Computed values

| crystal | space group | method | result | lab value |
|---|---|---|---|---|
| KCl2F | R3m | HSE06 | electronic permittivity 2.17; lowest optical vibration at Γ 49 cm⁻¹; highest vibration at Γ, with the longitudinal shift 477 cm⁻¹ | - |
| Ca2Nb2O7 | Cc | evGW0 | calculated band gap 4.11 eV | Ca2Nb2O7 (phase not stated): band gap 4.3 eV (powder) |
| KH2AsO4 | Fdd2 | a switching path (energies and Berry phases in r²SCAN+rVV10) | ideal switching field 27.3 MV/cm | - |
| CsSb2Br7 | Fmm2 | r²SCAN+rVV10 | density 4.29 g/cm³; cohesive energy 2.62 eV/atom | - |
| MgHf4Se8 | R-3m | r2SCAN | formation energy -1.49 eV/atom | - |
| ZrGa3 | Pm-3m | r2SCAN | density 7.29 g/cm³; energy above competing phases 40 meV/atom; cohesive energy 4.03 eV/atom; states at Fermi level 0.36 per eV per atom | - |
| ZrRu2Si2 | I4/mmm | PBEsol | phonon-limited resistivity at 300 K along the best direction 15.35 μΩ cm; ratio of the highest to the lowest resistivity by direction 1.85; phonon-limited resistivity at 77 K by Ziman's formula 4.09 μΩ cm; rise of the phonon-limited resistivity with temperature at 300 K 0.36 % per K; Drude lifetime of the electrons at 300 K 8.9 fs; plasma energy in PBEsol 4.97 eV | - |
| Janus SnSeS | P3m1 | G0W0 from r²SCAN | least direct gap by G0W0 from r2SCAN 2.33 eV; excess of the least direct gap over the band gap by G0W0 from r2SCAN 0.52 eV | - |